DFT results

Calculations on MgRb2IBr3 (#71) (P = 1.5 GPa) with MGGAC yield an onset of strong absorption (10 per μm) of 6.519 eV, a reflectance at 589 nm of 6.857 %, a refractive index at 589 nm of 1.710, an extinction coefficient at 589 nm of 0.000, a refractive index at 193 nm of 2.179 and an extinction coefficient at 193 nm of 0.133. With r2SCANh, we obtain for Ge2Bi2S5 (#164) ((0001) in-plane biaxial strain of -1.2%) an onset of strong absorption (10 per μm) of 1.786 eV, a reflectance at 589 nm of 49.99 %, a refractive index at 589 nm of 5.633, an extinction coefficient at 589 nm of 1.029, a refractive index at 193 nm of 0.826 and an extinction coefficient at 193 nm of 2.109. Calculations on In3Al2Sb5 (R3m) with r2SCAN-L yield an onset of strong absorption (10 per μm) of 1.689 eV, a reflectance at 589 nm of 43.11 %, a refractive index at 589 nm of 4.306, an extinction coefficient at 589 nm of 1.458, a refractive index at 193 nm of 0.725 and an extinction coefficient at 193 nm of 2.042. With mBJ, we obtain for CrNa3H6 (#12) an onset of strong absorption (10 per μm) of 5.260 eV, a reflectance at 589 nm of 5.750 %, a refractive index at 589 nm of 1.631, an extinction coefficient at 589 nm of 0.000, a refractive index at 193 nm of 2.342 and an extinction coefficient at 193 nm of 1.348. Calculations on InAgCdMgS4 (#8) ([001], [010] shear strain component = +5.4%) with GGA-PBEsol yield an onset of strong absorption (10 per μm) of 2.792 eV, a reflectance at 589 nm of 21.20 %, a refractive index at 589 nm of 2.676, an extinction coefficient at 589 nm of 0.266, a refractive index at 193 nm of 2.337 and an extinction coefficient at 193 nm of 1.663. Calculations on CaMg3Ge8O20 (Pm) with HSE yield an onset of strong absorption (10 per μm) of 6.125 eV, a reflectance at 589 nm of 8.520 %, a refractive index at 589 nm of 1.825, an extinction coefficient at 589 nm of 0.000, a refractive index at 193 nm of 2.147 and an extinction coefficient at 193 nm of 0.217. Calculations on orthorhombic ZrCaO3 (#62) (ε_[010] = +0.8%, uniaxial) with r²SCAN yield an onset of strong absorption (10 per μm) of 4.921 eV, a reflectance at 589 nm of 12.78 %, a refractive index at 589 nm of 2.113, an extinction coefficient at 589 nm of 0.000, a refractive index at 193 nm of 2.534 and an extinction coefficient at 193 nm of 1.296. When unstrained ZrCaO3 (orthorhombic perovskite, Pnma) is measured, the refractive index is 2.05 (at 589 nm, least principal value). Calculations on CuCsC2 (#123) (using the RbCuC2 cell parameters) with r²SCAN yield an onset of strong absorption (10 per μm) of 2.376 eV, a reflectance at 589 nm of 16.33 %, a refractive index at 589 nm of 2.282, an extinction coefficient at 589 nm of 0.372, a refractive index at 193 nm of 1.647 and an extinction coefficient at 193 nm of 0.258. With r²SCAN, we obtain for CuPN2 (I-42d) (-1.6% uniaxial strain along [001]) an onset of strong absorption (10 per μm) of 3.522 eV, a reflectance at 589 nm of 18.98 %, a refractive index at 589 nm of 2.544, an extinction coefficient at 589 nm of 0.000, a refractive index at 193 nm of 2.182 and an extinction coefficient at 193 nm of 0.988. With r²SCAN, we obtain for V2HgZnO7 (#12) (ordering with C2 symmetry, 67% of pairs unlike) an onset of strong absorption (10 per μm) of 2.831 eV, a reflectance at 589 nm of 20.38 %, a refractive index at 589 nm of 2.646, an extinction coefficient at 589 nm of 0.024, a refractive index at 193 nm of 1.751 and an extinction coefficient at 193 nm of 1.483. With DD-RSH-CAM, we obtain for GaInAg2GeO6 (#5) an onset of strong absorption (10 per μm) of 5.817 eV, a reflectance at 589 nm of 9.340 %, a refractive index at 589 nm of 1.880, an extinction coefficient at 589 nm of 0.000, a refractive index at 193 nm of 2.492 and an extinction coefficient at 193 nm of 0.356. Calculations on ordered KLi2Sb0.5As0.5 (#25) with SCAN yield an onset of strong absorption (10 per μm) of 2.471 eV, a reflectance at 589 nm of 25.06 %, a refractive index at 589 nm of 2.998, an extinction coefficient at 589 nm of 0.140, a refractive index at 193 nm of 0.917 and an extinction coefficient at 193 nm of 1.509.